Simulation summary

a-GaZnO (Ga:Zn = 5:1), O atom (neighbours Ga at 1.81 Å (which has 4 O), Ga at 1.89 Å (5 O), Ga at 2.03 Å (5 O); 2.26 Å from the defect) at an O vacancy (charge +2; the missing O was bonded to 3 Ga; nearest metals Ga at 2.2 Å, Ga at 2.5 Å, Ga at 2.6 Å, Ga at 3.1 Å and Zn at 3.1 Å) / r2SCAN with a full core hole (remark: such values missed their lab check; a learned potential made the glass) / shift of the onset of the O K-edge absorption (relative to the same atom without the defect): -0.24 eV / shift of the centroid of the O K-edge absorption (relative to the same atom without the defect): 0.17 eV
amorphous InGaZnO4 cooled from the melt at 3 K/ps, O atom (of a hydroxyl; neighbours Ga at 1.94 Å (which has 5 O), In at 2.29 Å (6 O), In at 2.62 Å (6 O); H at 0.972 Å; 0.97 Å from the defect) at interstitial H (charge +1; as a hydroxyl; nearest metals Ga at 2.5 Å, In at 2.7 Å, Ga at 2.9 Å, In at 3.1 Å and Zn at 3.1 Å) / r2SCAN with a full core hole (remark: such values missed their lab check; a learned potential made the glass) / shift of the onset of the O K-edge absorption (relative to the same atom without the defect): 1.87 eV / shift of the centroid of the O K-edge absorption (relative to the same atom without the defect): 0.76 eV
a-InZnO (In:Zn = 1:5), O atom (neighbours Zn at 1.95 Å (which has 4 O), Zn at 1.98 Å (4 O), In at 2.13 Å (5 O), In at 2.28 Å (5 O); 2.48 Å from the defect) at an O vacancy (charge 0; the missing O was bonded to 2 In and 2 Zn; nearest metals Zn at 1.7 Å, In at 1.9 Å, In at 2.3 Å, Zn at 2.3 Å and Zn at 2.9 Å) / r2SCAN with a full core hole (remark: such values missed their lab check; a learned potential made the glass; it may ionize in a larger cell) / shift of the onset of the O K-edge absorption (relative to the same atom without the defect): -0.15 eV / shift of the centroid of the O K-edge absorption (relative to the same atom without the defect): -0.21 eV
a-InGaZnO (In:Ga:Zn = 1:1:2), O atom (of a hydroxyl; neighbours Zn at 1.97 Å (which has 4 O), Zn at 2.00 Å (4 O), Zn at 2.38 Å (4 O); H at 0.982 Å; 0.98 Å from the defect) at interstitial H (charge +1; as a hydroxyl; nearest metals Zn at 2.3 Å, Zn at 2.4 Å, Ga at 2.8 Å, Zn at 3.1 Å and Ga at 3.2 Å) / r2SCAN with a full core hole (remark: such values missed their lab check; a learned potential made the glass) / shift of the onset of the O K-edge absorption (relative to the same atom without the defect): 1.61 eV / shift of the centroid of the O K-edge absorption (relative to the same atom without the defect): 0.70 eV